## AcBr3 in P63/m
r2SCAN+rVV10 results
density: 5.82 g cm⁻³
E_compound − E_competing phases: -432 meV per atom
cohesive energy of the solid: 4.46 eV per atom
lab value: density = 5.85 g/cm³ (298 K)

## H-phase Ti2AlC
DFT-PBEsol results
density: 4.11 g cm⁻³
N(E_F): 0.32 per eV per atom
lab value: density = 4.1 g/cm³ (211 MAX phase)

## AgHg2AlSe4 in I-42m
r2SCAN+D4 results
density: 6.63 g cm⁻³
E_compound − E_competing phases: 12 meV per atom

## LaMo2P2 in I4/mmm
DFT (r2SCAN) results
density: 6.85 g cm⁻³
cohesive energy of the solid: 5.22 eV per atom
N(E_F): 0.812 per eV per atom

## Ti2TaC3 in P63/mmc
DFT (r2SCAN) results
density: 8.28 g cm⁻³
E_compound − E_competing phases: 82 meV per atom
cohesive energy of the solid: 7.56 eV per atom
N(E_F): 0.38 per eV per atom

## Rb2BaF4 in I-42d
DFT (r2SCAN) results
density: 4.73 g cm⁻³
cohesive energy of the solid: 4.42 eV per atom

## LiCu2Zn in Fm-3m
DFT-PBEsol results
density: 6.91 g cm⁻³
N(E_F): 0.29 per eV per atom

## LiInGeTe4 in I-4
r2SCAN+rVV10 results
density: 5.18 g cm⁻³
E_compound − E_competing phases: 10 meV per atom
cohesive energy of the solid: 3.06 eV per atom

## Na2CdGeO4 in Pmn21
DFT (r2SCAN) results
density: 4.24 g cm⁻³
E_compound − E_competing phases: 9 meV per atom
cohesive energy of the solid: 4.07 eV per atom

## Mg5Ni2Ge in I4/mcm
DFT (r2SCAN) results
density: 3.66 g cm⁻³
E_compound − E_competing phases: 81 meV per atom
cohesive energy of the solid: 2.86 eV per atom
N(E_F): 0.32 per eV per atom

## KSrBi2O6 in I-42m
DFT-PBEsol results
density: 7.11 g cm⁻³
N(E_F): 0.10 per eV per atom

## Dy2Pt4Ga3 in R-3m
DFT (r2SCAN) results
density: 13.43 g cm⁻³
E_compound − E_competing phases: 179 meV per atom
N(E_F): 0.30 per eV per atom

## KPb3SbTe5 in C2/m
r2SCAN+rVV10 results
density: 6.77 g cm⁻³
E_compound − E_competing phases: 14 meV per atom
cohesive energy of the solid: 3.08 eV per atom

## Rh2B3 in P63/mmc
DFT (r2SCAN) results
density: 8.12 g cm⁻³
E_compound − E_competing phases: 195 meV per atom
cohesive energy of the solid: 6.04 eV per atom
N(E_F): 0.39 per eV per atom

## La5Ge3 in P63/mcm
r2SCAN+rVV10 results
density: 6.27 g cm⁻³
E_compound − E_competing phases: 38 meV per atom
cohesive energy of the solid: 4.98 eV per atom
N(E_F): 0.68 per eV per atom

## AgBrF4 in I4/mcm
r2SCAN+rVV10 results
density: 4.94 g cm⁻³
E_compound − E_competing phases: 19 meV per atom
cohesive energy of the solid: 2.45 eV per atom